Simulation summary

Task: estimate the PET-OMat-S (machine-learned potential) result for Ta2VN3 (P-6) (-2.25% biaxial strain in the (0001) plane, other dimensions held).
Answer: strain energy Es 24.29 meV per atom and direction-averaged in-plane stress σip (positive for tension) -16.92 GPa